1. Mg3Ti2O7 [No. 2]: DFT-r2SCAN volume 11.2 Å³/atom
2. Ca5Mo4O16(AsO4) [I41/a]: r²SCAN+U formation energy -2.52 eV/atom
3. Ta8N13 [No. 25]: DFT-r2SCAN volume 13.0 Å³/atom
4. Hf2CuBeAl2 [No. 12]: DFT-r2SCAN (remark: the magnetic order is undecided) net magnetic moment 0.24 μB/atom
5. CdBe3Se4 (120) [No. 31]: r²SCAN+rVV10 surface energy 0.55 J/m2
6. Cs3Ga13As10 [No. 148]: DFT-r2SCAN net magnetic moment 0.00 μB/atom
7. TiGe2O6 [No. 149]: DFT-HSE06 volume 9.5 Å³/atom
8. Hg3Zn3Se4S2 (001) [No. 122]: DFT-r2SCAN surface energy 0.35 J/m2
9. Pt2Ga3Al [No. 224]: DFT-r2SCAN density 10.00 g/cm³, energy above competing phases 7 meV/atom, cohesive energy 4.63 eV/atom, states at Fermi level 0.37 per eV per atom
10. scheelite SrWO4 [I41/a]: DFT-r2SCAN density 6.33 g/cm³, energy above competing phases -118 meV/atom, cohesive energy 6.39 eV/atom; vs experimental value: density 6.35 g/cm³ (scheelite, calculated from X-ray cell)
11. Zn2Be3Te5 (100) [No. 36]: DFT-r2SCAN surface energy 0.30 J/m2
12. Sr4SiSe2 [No. 122]: DFT-HSE06 computed least direct gap 1.43 eV, computed band gap with spin-orbit coupling 1.42 eV